* rhombohedral P₂PbSn in R3m, (0001)-plane biaxial strain: +4.5%: PBE+D3(BJ) (0001) out-of-plane strain -2.365 %
* 3R graphite (C), (0001)-plane biaxial strain: +1%: r2SCAN+rVV10 (0001) out-of-plane strain 0.230 %
* rhombohedral ordered Sn₀.₁₂₅Ge₀.₈₇₅ in R3m, (0001)-plane biaxial strain: +1.5%: PBEsol (0001) out-of-plane strain -0.683 %
* rhombohedral Bi₇Pt₄Sb in R3, (0001)-plane biaxial strain: +0.8%: PBEsol (0001) out-of-plane strain -0.989 %
* trigonal C₄Mo₃Si₂Ti₃ in P3m1, (0001)-plane biaxial strain: +1.6%: PBEsol (0001) out-of-plane strain -1.575 %
* trigonal Co₃Rh₃Ru₂ in P3m1, (0001)-plane biaxial strain: +3%: PBEsol (0001) out-of-plane strain -1.780 %
* trigonal Be₅Cd₃Hg₃S₁₂Zn in P31m, (0001)-plane biaxial strain: -4.5%: r2SCAN (0001) out-of-plane strain 2.568 %
* trigonal C₂SiTi in P3m1, (0001)-plane biaxial strain: +2.4%: PBE (0001) out-of-plane strain -2.925 %
* rhombohedral Co₃GePtSi₃ in R3, (0001)-plane biaxial strain: -2.4%: PBE (0001) out-of-plane strain 2.368 %
* hexagonal ordered Ta₀.₅Nb₀.₅C in P6̄m2, (0001)-plane biaxial strain: +1.6%: PBE (0001) out-of-plane strain -0.515 %
* hexagonal AlO₆ScY₂ in P6̄m2, (0001)-plane biaxial strain: +1%: PBEsol (0001) out-of-plane strain -1.008 %
* trigonal ordered Mg₀.₂₅Zn₀.₇₅Se₀.₅Te₀.₅ in P3m1, (0001)-plane biaxial strain: +1.6%: PBEsol (0001) out-of-plane strain -1.014 %
* trigonal MoS₂TaTe₂ in P3m1, (0001)-plane biaxial strain: +1.6%: PBE+D3(BJ) (0001) out-of-plane strain -0.499 %
* rhombohedral N₂SiZn in R3m, (0001)-plane biaxial strain: -0.8%: PBEsol (0001) out-of-plane strain 0.415 %
* hexagonal LiO in P6₃/mmc, (0001)-plane biaxial strain: -1.5%: PBEsol (0001) out-of-plane strain 0.262 %
* trigonal Se₂TaTe₂W in P3m1, (0001)-plane biaxial strain: +3%: rev-vdW-DF2 (0001) out-of-plane strain -1.268 %